Formula	Theory	Remark	Adsorption energy of the atom from vacuum, after it has incorporated into or reconstructed the surface [eV]
a single Ir adatom at a B step (with a triangular microfacet) of fcc Co(111)	RPBE	the same calculation in r2SCAN+rVV10 missed its lab check on metal adatoms; one such structure, met by chance	-6.117
a single Ti adatom on bare wurtzite ZnO(10-10)	r²SCAN+rVV10	this method missed its lab check on metal adatoms; one such structure, met by chance	-7.216
one adsorbed Nb atom on an Rh(110) substrate	DFT-PBEsol	the same calculation in r2SCAN+rVV10 missed its lab check on metal adatoms; one such structure, met by chance	-8.883